Simulation summary

W2IrPt (space group Pmm2) by DFT (PBEsol) -> average DOS within approximately ±0.2 eV of the Fermi level 0.474 states/eV per atom, average Fermi velocity 5.529 10⁵ m/s, shear modulus (VRH average) 196.9 GPa, VRH-averaged elastic modulus E 496.8 GPa, Drude plasma energy ħω_p averaged over directions 5.408 eV, bulk resistivity × MFP, directional mean 10.36 10⁻¹⁶ Ω m²